DFT results

With RPBE, we obtain for the TaC(100)-supported Al_6 cluster (bare support) (lowest form found, unreacted with the surface) (remark: the same calculation in r2SCAN+rVV10 missed its lab check; a larger cell may hold a lower, longer shape) an energy to detach one atom as an isolated adatom of 0.38 eV.